SrLaGaO$_{4}$ (strontium lanthanum gallate) (space group Cmcm, no. 63) by HSEsol -> magnetization M 0.00 μB/atom